When ordered RuSn₀.₂₅Si₀.₇₅ in R3 is calculated with PET-OMAD-S (machine-learned potential), the energy of formation is -0.48 eV per atom. We ran GGA-PBE on bismuth (Bi) in P4/nmm (remark: doubtful) and found that its mean Fermi velocity is 13.46 10⁵ m/s. When Sc₅AlN₆ in P31m is calculated with GGA-PBE (remark: doubtful), the static permittivity is 25.4. We ran GGA-PBE on Ti₄CrFe₂Pt in R3m and found that its density is 8.262 g/cm³, its mean distance to the nearest neighbour is 2.525 Å, its lattice constant a is 4.285 Å, its lattice constant c is 20.87 Å and its mean distance from the Pt site to its 14 nearest neighbours is 2.821 Å. We ran r²SCAN on a sheet of BiTeCl and found that its energy of formation is -0.51 eV per atom. We ran PBE0@PBE on a 2D sheet of WSSe (strained +3% along both in-plane axes) and found that its computed band gap is 2.40 eV. When InBiGaAlSb₄ in Aem2 is calculated with HSEsol, the computed band gap is 0.00 eV. We ran BLYP on BaSrBiCl in P4/mmm (remark: doubtful) and found that its shear modulus (Hill average) is 14.44 GPa, its Young's modulus (Hill average) is 35.79 GPa, its elastic constant C11 is 42.36 GPa, its elastic constant C12 is 16.94 GPa, its elastic constant C13 is 6.21 GPa and its elastic constant C33 is 63.11 GPa. We ran GFN1-xTB (tight binding) on WNbS₂Se₂ in P3m1 and found that its volume is 17.6 Å³ per atom. When HfPtS4 in P2/m is calculated with MACE-MPA-0+D3(BJ) (machine-learned potential), the volume is 19.9 Å³ per atom. When Ge7Si in Pmm2 (-1.5% biaxial strain in the (100) plane) is calculated with GFN1-xTB (tight binding), the energy relative to the unstrained cell is 4.462 meV/atom and the mean in-plane stress, positive in tension is -1.930 GPa. When a sheet of In4TeSe2S is calculated with WC, the hole mass (harmonic mean over directions) is 0.253 m_e.